Simulation summary

Q: What does HSE06+D3(BJ) give for AlGaO3 [Cmc2_1, No. 36]?
A: The ΔE_f is -2.5 eV per atom.

Task: estimate the GGA-PBEsol result for Mg2PbSiPAs3 [P1, No. 1].
Answer: effective mass of electrons 0.31 m_e

Q: What does HISS give for BaAu [P6_3/mmc, No. 194]?
A: The average DOS within approximately ±0.2 eV of the Fermi level is 0.481 states/eV per atom and the average band velocity magnitude at E_F is 4.811 10⁵ m/s.

Task: estimate the r²SCAN result for MoNi6Zn [P4/mmm, No. 123] (at the lattice parameters of MoPd6Zn).
Answer: wavenumber of the lowest-lying optical phonon at the Brillouin zone centre (negative if imaginary) 41.55 cm⁻¹